{"formula": "InP", "case": "rhodium-on-indium substitution (Rh_In), N↑ − N↓ equivalent to 2 μB at q = 0 and 3 μB at q = -1", "xc": "HISS", "remark": "the spin is unsure; such values missed their lab check", "vertical emission energy for radiative capture of an electron by the defect in charge state 0 [eV]": 0.74, "optical ionization energy (vertical) for electron detrapping from charge -1 [eV]": 1.21, "vertical emission energy for recombination of a valence band hole with the defect in charge state -1 [eV]": 0.52, "Franck-Condon photoionization energy for hole release from charge 0 [eV]": 0.99}
{"formula": "monoclinic HfO2", "case": "vacancy–carbon complex (Va_O–C_O), 4-fold Hf-coordinated O site (mean distance 2.20 Å) and 4-fold Hf-coordinated O site (mean distance 2.20 Å), total magnetic moment 1 μB for q = -1 and 0 μB for q = -2, metastable configuration for q = -1", "xc": "r2SCAN", "remark": "such energies were too low in their lab check", "vertical emission energy for radiative capture of an electron by the defect in charge state -1 [eV]": 0.15, "optical ionization energy (vertical) for electron detrapping from charge -2 [eV]": 1.81}
{"formula": "monoclinic ZrO2", "sg": "P21/c", "case": "Ir on Zr's site, net spin 0 μB at charge -1 and 1 μB at charge -2", "xc": "HSE06", "remark": "a lower electronic state was found; one charge is never the lowest (negative U); the host also self-traps holes; such energies were too low in their lab check", "vertical emission energy for recombination of a valence band hole with the defect in charge state -2 [eV]": 1.46}
{"formula": "MgO", "case": "carbon-on-oxygen substitution (C_O), N↑ − N↓ equivalent to 2 μB at q = 0 and 1 μB at q = -1", "xc": "r2SCAN", "remark": "such energies were too low in their lab check", "vertical emission energy for radiative capture of an electron by the defect in charge state 0 [eV]": 1.49, "optical ionization energy (vertical) for electron detrapping from charge -1 [eV]": 3.81, "vertical emission energy for recombination of a valence band hole with the defect in charge state -1 [eV]": 1.88, "Franck-Condon photoionization energy for hole release from charge 0 [eV]": 4.20}
{"formula": "beta-Si3N4", "sg": "P63/m", "case": "B on Si's site next to C on Si's site, net spin 2 μB at charge +1 and 1 μB at charge 0, in a metastable form at charge +1", "xc": "HISS", "remark": "such values missed their lab check", "vertical emission energy for radiative capture of an electron by the defect in charge state +1 [eV]": 4.64, "Franck-Condon photoionization energy for hole release from charge +1 [eV]": 1.98}
{"formula": "alpha-Al2O3", "sg": "R-3c", "case": "vacancy–yttrium complex (Va_O–Y_Al), total magnetization (μB): 0 for q = +2, 1 for q = +1, metastable minimum for q = +1", "xc": "HISS", "remark": "such values missed their lab check", "vertical emission energy for radiative capture of an electron by the defect in charge state +2 [eV]": 3.50, "optical ionization energy (vertical) for electron detrapping from charge +1 [eV]": 6.61, "vertical emission energy for recombination of a valence band hole with the defect in charge state +1 [eV]": 2.84, "Franck-Condon photoionization energy for hole release from charge +2 [eV]": 5.94}
{"formula": "hexagonal La2O3", "case": "iron-on-lanthanum substitution (Fe_La), N↑ − N↓ equivalent to 5 μB at q = 0 and 4 μB at q = -1", "xc": "HISS", "remark": "the host also self-traps holes; such values missed their lab check", "vertical emission energy for recombination of a valence band hole with the defect in charge state -1 [eV]": 1.43, "Franck-Condon photoionization energy for hole release from charge 0 [eV]": 4.77}
{"formula": "diamond cubic Si", "sg": "Fd-3m", "case": "Ge on Si's site next to Pt on Si's site, net spin 0 μB at charge +2 and 1 μB at charge +1", "xc": "HSE06", "remark": "the pair isn't bound at some charges; such energies were too low in their lab check", "vertical emission energy for radiative capture of an electron by the defect in charge state +2 [eV]": 0.92, "Franck-Condon photoionization energy for hole release from charge +2 [eV]": 0.22}
{"formula": "β-SiC", "case": "beryllium-on-silicon substitution (Be_Si), N↑ − N↓ equivalent to 1 μB at q = -1 and 0 μB at q = -2", "xc": "HSE06", "remark": "such energies were too low in their lab check", "vertical emission energy for radiative capture of an electron by the defect in charge state -1 [eV]": 0.27, "optical ionization energy (vertical) for electron detrapping from charge -2 [eV]": 1.54, "vertical emission energy for recombination of a valence band hole with the defect in charge state -2 [eV]": 0.69, "Franck-Condon photoionization energy for hole release from charge -1 [eV]": 1.96}
{"formula": "β-Ga2O3", "case": "vacancy–hafnium complex (Va_O–Hf_Ga), Ga site with 6 O neighbours at a mean 2.00 Å and O site with 3 Ga neighbours at a mean 1.87 Å, magnetic moment 1 μ_B at q = +2 and 0 μ_B at q = +1, metastable configuration at q = +2", "xc": "HISS", "remark": "one charge is never the lowest (negative U); the pair isn't bound at some charges; the host also self-traps holes; such values missed their lab check", "vertical emission energy for recombination of a valence band hole with the defect in charge state +1 [eV]": 0.73, "Franck-Condon photoionization energy for hole release from charge +2 [eV]": 3.83}
{"formula": "GaN", "case": "lithium–boron complex (Li_Ga–B_Ga), total magnetization (μB): 1 for q = +1, 0 for q = 0, metastable minimum for q = +1", "xc": "HISS", "remark": "the same atoms are lower as another defect; such values missed their lab check", "vertical emission energy for radiative capture of an electron by the defect in charge state +1 [eV]": 2.45, "Franck-Condon photoionization energy for hole release from charge +1 [eV]": 1.61}
{"formula": "Si2N2O", "sg": "Cmc21", "case": "scandium-on-silicon substitution (Sc_Si), N↑ − N↓ equivalent to 1 μB at q = 0 and 0 μB at q = -1", "xc": "r2SCAN", "remark": "such energies were too low in their lab check", "vertical emission energy for radiative capture of an electron by the defect in charge state 0 [eV]": 4.70, "Franck-Condon photoionization energy for hole release from charge 0 [eV]": 0.93}
{"formula": "rutile TiO2", "sg": "P42/mnm", "case": "Fe on Ti's site, net spin 4 μB at charge 0 and 5 μB at charge -1", "xc": "r2SCAN", "remark": "depends on the cell's size; such energies were too low in their lab check", "vertical emission energy for radiative capture of an electron by the defect in charge state 0 [eV]": 0.49}
{"formula": "HfZrO4", "sg": "Pc", "case": "yttrium-on-zirconium substitution (Y_Zr), N↑ − N↓ equivalent to 2 μB at q = +1 and 1 μB at q = 0", "xc": "HISS", "remark": "the same atoms are lower as another defect; such values missed their lab check", "vertical emission energy for radiative capture of an electron by the defect in charge state +1 [eV]": 4.16}
{"formula": "BN", "sg": "F-43m", "case": "B on N's site, net spin 1 μB at charge -1 and 0 μB at charge -2", "xc": "DD-r²SCAN", "remark": "such values missed their lab check", "vertical emission energy for radiative capture of an electron by the defect in charge state -1 [eV]": 1.57, "optical ionization energy (vertical) for electron detrapping from charge -2 [eV]": 3.20, "vertical emission energy for recombination of a valence band hole with the defect in charge state -2 [eV]": 3.47, "Franck-Condon photoionization energy for hole release from charge -1 [eV]": 5.11}
{"formula": "antiferrodistortive SrTiO3", "case": "cobalt-on-titanium substitution (Co_Ti), N↑ − N↓ equivalent to 2 μB at q = +1 and 1 μB at q = 0", "xc": "HISS", "remark": "the same atoms are lower as another defect; the spin is unsure; depends on the cell's size; may include a distortion of the host itself; such values missed their lab check", "vertical emission energy for radiative capture of an electron by the defect in charge state +1 [eV]": 2.63, "Franck-Condon photoionization energy for hole release from charge +1 [eV]": 1.43}
{"formula": "2H-WSe2", "case": "nitrogen-on-selenium substitution (N_Se), N↑ − N↓ equivalent to 1 μB at q = 0 and 0 μB at q = -1", "xc": "DD-r²SCAN", "remark": "such values missed their lab check", "vertical emission energy for radiative capture of an electron by the defect in charge state 0 [eV]": 1.05, "optical ionization energy (vertical) for electron detrapping from charge -1 [eV]": 1.10, "vertical emission energy for recombination of a valence band hole with the defect in charge state -1 [eV]": 0.34, "Franck-Condon photoionization energy for hole release from charge 0 [eV]": 0.39}
{"formula": "bixbyite In2O3", "case": "vacancy–zinc complex (Va_In–Zn_In), In sites with 6 O ligands, mean bond length 2.18 Å, and 6 O ligands, mean bond length 2.19 Å, net spin moment 3 μB when the charge is +1 and 2 μB when it is 0", "xc": "HSE06", "remark": "the same atoms are lower as another defect; the spin is unsure; such energies were too low in their lab check", "vertical emission energy for radiative capture of an electron by the defect in charge state +1 [eV]": 0.76, "optical ionization energy (vertical) for electron detrapping from charge 0 [eV]": 2.60}